Compound  Symmetry  System  Method  Remark  Result
trigonal PbGe7  P3m1, #156  -  PBEsol  -  K0 58 GPa
Ti4GeCSn2  Pm  -  PBEsol  without LO-TO splitting  highest Γ-point phonon frequency 606 cm⁻¹
monoclinic titanium orthosilicate  P2, #3  +1.5% uniaxial strain along [010]  rigid-ion Morse (force field)  -  cell volume per atom 15.8 Å^3/atom
tetragonal NbHfO4  I4_1/a, #88  -  SevenNet-0 (machine-learned potential)  -  cell volume per atom 11.3 Å^3/atom
hexagonal boron nitride  P-6m2, #187  +2% biaxial strain in the (0001) plane  rev-vdW-DF2  doubtful: the result may have an error that comes from the set-up or the analysis  electron effective mass 0.89 mₑ
tetragonal ordered Al0.25In0.5Ga0.25As  P-42m, #111  +0.8% uniaxial strain along [001]  SevenNet-l3i5 (machine-learned potential)  -  cell volume per atom 26.7 Å^3/atom
half-Heusler BiNiY  F-43m, #216  -  revPBE  without LO-TO splitting  highest Γ-point phonon frequency 179 cm⁻¹
orthorhombic GaAgAsCl  I2_12_12_1, #24  -  PBE  -  theoretical density 4.539 g/cc; mean nearest-neighbor separation 2.465 Å; a-axis length 6.059 Å; cell length b 6.486 Å; average distance from the Ag site to its 4 nearest neighbors 2.783 Å
CoRu2NiSi4  Pm  -  PBE  -  calculated bandgap energy 0.00 eV
monoclinic ordered Sn0.5Si0.5O2  C2, #5  -  PBE  -  calculated bandgap energy 2.89 eV
Bi2MnTe4  -  ultrathin sheet, +1% biaxial strain in its plane  PBE  -  IP 4.89 eV
trigonal BiAuNF  P3m1, #156  -  optB88-vdW  -  mh* (harmonic average over directions) 1.469 mₑ
B2 nickel monosilicide  Pm-3m, #221  -  PW91  -  DOS within ~0.2 eV of EF 0.328 states/eV per atom; average vF 6.962 10⁵ m/s
tetragonal Cd3SnSe2Te2  P4mm, #99  +3% biaxial strain in the (001) plane  LDA  -  cell volume per atom 26.3 Å^3/atom
SnGeSeTe  -  sheet, +0.8% uniaxial strain along a shortest lattice vector  HSE06@PBE  doubtful  IP 4.00 eV
tetragonal NbRuSr2O6  P4/mbm, #127  -  HSE06  -  calculated bandgap energy 0.00 eV